Simulation summary

crystal  space group  system  method  remark  result
GaCuZrGe  P4/nmm  -  r2SCAN meta-GGA  -  density of states N(E) averaged over approximately E_F ± 0.4 eV 0.463 states/eV per atom
D019 GaFe3  P63/mmc  (10-10) surface plane, thickness t = 4.4 Å  PBEsol+SOC  -  workfunction 4.80 eV
Zn3Hg2S4Se  Cm  -  r2SCAN meta-GGA  -  orientationally averaged effective hole mass (harmonic average) 0.292 m0
Ti5Ga2C3  R-3m  Zn substituting for Ga, 1 in 8  DFT (PBEsol)  -  density of states N(E) averaged over approximately E_F ± 0.4 eV 0.385 states/eV per atom
Ga3Cu2Zr2  P21/m  neutral H interstitial (H_i), 28-site supercell  r2SCAN meta-GGA  doubtful: the average over energy may be far from the value at the Fermi level itself, and can even change the other way  density of states N(E) averaged over approximately E_F ± 0.4 eV 0.292 states/eV per atom
SnGe11  C222  neutral missing Ge atom (V_Ge) (site 2 of 5), supercell size: 24 atoms, chemical potential limit: Sn-rich  DFT-LDA  -  ΔE_f 2.47 eV
YbLaSe3  Cmcm  -  DFT (PBEsol)  -  bulk modulus B 70 GPa
Cd2Zn2SeTe3  P-4m2  Sb substituting for Te (next to 2 Cd and 2 Zn), 1 in 12  r2SCAN meta-GGA  -  a-axis lattice constant 4.357 angstrom; c 12.67 angstrom; doped-site bond distance d_avg, averaged over the 4 nearest neighbours 2.682 angstrom; change in average atomic volume -0.252 %
Al2Pd4Mg3  P-3m1  (10-11) surface plane, thickness t = 10.3 Å  DFT (PBEsol)  -  density of states N(E) averaged over approximately E_F ± 0.2 eV 0.396 states/eV per atom
Sc2YS3  P-3m1  -  r2SCAN meta-GGA  -  density of states N(E) averaged over approximately E_F ± 0.2 eV 0.472 states/eV per atom
Bi2Te  P-3m1  Mn replacing Bi (Mn_Bi) (site 2 of 3), substitution level 1/24  rVV10  doubtful  substitution energy E_sub 0.64 eV
InHg10Ba3  C2/m  neutral missing Ba atom (V_Ba) (18-fold site), pure-element reservoirs, 28-atom supercell  HSE06 hybrid DFT  doubtful: it includes the strain energy of another functional's geometry  ΔE_f 2.39 eV